First-principles data

According to r2SCAN+rVV10, the reaction SiH3Cl(g) → SiH3* + Cl* (dissociative adsorption) at two top atoms that face each other across a trough (bare Si and bare Si) on otherwise H-covered Si(110) (1.25 nm² cell) has a bond distance of the new Si-Si bond in the product state of 2.36 Å and a Cl–Si distance for the bond formed in the reaction, in the product of 2.09 Å.
According to r2SCAN+rVV10, the reaction SiCl4(g) → SiCl3* + Cl* (dissociative adsorption) at two neighbouring top atoms (bare Si and bare Si) on otherwise H-covered (0001) surface of 4H-SiC (surface cell area 0.98 nm²) has a bond distance of the new Si-Si bond in the product state of 2.55 Å and a Cl–Si distance for the bond formed in the reaction, in the product of 2.07 Å.